HfNiSi (space group F-43m)
functional: GGA-PBEsol
hole effective mass mh* harmonically averaged over directions: 0.707 mₑ
Voigt–Reuss–Hill shear modulus: 95.03 GPa
Hill Young's modulus EH: 239.9 GPa
elastic modulus C11: 295.6 GPa
elastic modulus C12: 104.4 GPa

zinc-blende GeSi, +1.5% equibiaxial strain in (001), other strain components zero
functional: GGA-PBEsol
hole effective mass mh* harmonically averaged over directions: 0.123 mₑ
total energy per atom referenced to zero strain: 5.526 meV atom⁻¹
average in-plane stress (tensile positive): 2.663 GPa

Mo2SSe3 (space group #156)
functional: PBE+D3(BJ)
hole effective mass mh* harmonically averaged over directions: 0.895 mₑ

AsGa2P (space group #156)
functional: GGA-PBEsol
hole effective mass mh* harmonically averaged over directions: 0.162 mₑ

Hf3O8Zr (space group #71), in the ZrTi3O8 lattice
functional: GGA-PBEsol
hole effective mass mh* harmonically averaged over directions: 1.850 mₑ

beta-Cu2HgI4
functional: LDA
hole effective mass mh* harmonically averaged over directions: 0.391 mₑ

N2SiZn (space group #160)
functional: GGA-PBE
hole effective mass mh* harmonically averaged over directions: 0.589 mₑ
Voigt–Reuss–Hill shear modulus: 91.10 GPa
Hill Young's modulus EH: 231.1 GPa
elastic modulus C11: 310.8 GPa
elastic modulus C12: 106.8 GPa

NiTiO3 (space group R3c)
functional: GGA-PBEsol
remark: doubtful
hole effective mass mh* harmonically averaged over directions: 3.790 mₑ

Mo3S3Se5W (space group #156), biaxial ε∥ = -3%, (0001) plane
functional: PBE+D3(BJ)
hole effective mass mh* harmonically averaged over directions: 1.578 mₑ
total energy per atom referenced to zero strain: 27.79 meV atom⁻¹
average in-plane stress (tensile positive): -8.226 GPa

C5Si4Sn (space group #82)
functional: GGA-PBEsol
hole effective mass mh* harmonically averaged over directions: 0.475 mₑ

PbS5Zn4 (space group #119), in the CdZn4S5 lattice
functional: GGA-PBE
hole effective mass mh* harmonically averaged over directions: 0.420 mₑ

LaO3Sc (space group #164)
functional: GGA-PBE
hole effective mass mh* harmonically averaged over directions: 3.697 mₑ

CuLaS2 (space group #14), uniaxial strain ε = +2% along [010]
functional: GGA-PBE
hole effective mass mh* harmonically averaged over directions: 0.508 mₑ
total energy per atom referenced to zero strain: 2.676 meV atom⁻¹
stress along the uniaxial loading direction (positive for tension): 2.026 GPa

WMoSe2Te2 (space group Cm)
functional: LDA
hole effective mass mh* harmonically averaged over directions: 1.335 mₑ

cotunnite-type SrH2 (space group Pnma)
functional: RPBE
hole effective mass mh* harmonically averaged over directions: 3.810 mₑ

AlInP2 (space group #160), uniaxial strain ε = +2.4% along [11-20]
functional: r²SCAN
hole effective mass mh* harmonically averaged over directions: 0.288 mₑ
total energy per atom referenced to zero strain: 4.388 meV atom⁻¹
stress along the uniaxial loading direction (positive for tension): 2.521 GPa